Computed values

According to PBE+U, Na2Co2Nb4O13 (C2/m) has an average volume per atom of 13.9 A^3/atom.
At the GFN1-xTB (tight binding) level, CSi5 (I-4m2) shows an average volume per atom of 17.9 A^3/atom.
According to DFT-PBEsol, CNZr2 (P4/mmm) (+1.5% uniaxial strain parallel to [100]) has an average volume per atom of 12.4 A^3/atom.
According to SCAN, Ag2AlBO6Zr (R3m) has an average volume per atom of 12.8 A^3/atom.
At the PET-OMAD-S (machine-learned potential) level, Mg3La3TlGa2 (P-6) shows an average volume per atom of 25.5 A^3/atom.
According to rev-vdW-DF2, SiTe6Ti2 (C2/m) (under biaxial strain of +2% in the (001) plane) has an average volume per atom of 28.7 A^3/atom.
At the PET-OMat-S+D3(BJ) (machine-learned potential) level, HfZr2SiO8 (C2/m) shows an average volume per atom of 11.4 A^3/atom.
At the PET-MAD-S 1.6 (machine-learned potential) level, GaIn2P2Sb (I4mm) shows an average volume per atom of 22.2 A^3/atom.